Calculated properties

Task: estimate the harmonic transition-state theory on RPBE//rev-vdW-DF2 result for the elementary step Mo(CH3)Cl3* + * → MoCl3* + CH3* on Mo(110) (remark: further bonds break past the saddle).
Answer: log10 of the site-normalized backward rate constant in s⁻¹ at unit coverages, 300 °C 11.7

Task: estimate the harmonic transition-state theory on optB88-vdW//rev-vdW-DF2 result for the reaction SiCl2* → SiCl* + Cl* on Si-terminated tetragonal MoSi2(112) (remark: the same calculation in rev-vdW-DF2 missed its lab check on barriers; the surface itself rearranges).
Answer: log10 of the site-normalized backward rate constant in s⁻¹ at unit coverages, 300 °C 7.8

Q: What does harmonic transition-state theory on optB88-vdW//rev-vdW-DF2 give for the reaction HCOOH* → CHOH* + O* on Ru(0001) precovered with 5.9 CO per nm² (1.02 nm² cell) (remark: the same calculation in rev-vdW-DF2 missed its lab check on clean surfaces' barriers; an adsorbed state may be short-lived)?
A: The log10 of the site-normalized backward rate constant in s⁻¹ at unit coverages, 300 °C is 1.4.

Task: estimate the harmonic transition-state theory on optB88-vdW//rev-vdW-DF2 result for the surface reaction H2(ad) → 2 H(ad) on Rh(111) with coadsorbed CH2CHCH2 (2.0 nm⁻²) (surface cell area 1.01 nm²) (remark: the same calculation in rev-vdW-DF2 missed its lab check on clean surfaces' barriers).
Answer: log10 of the site-normalized backward rate constant in s⁻¹ at unit coverages, 300 °C 8.7 and log10 of the reactive sticking coefficient at 300 °C, neglecting site blocking by the layer 0.0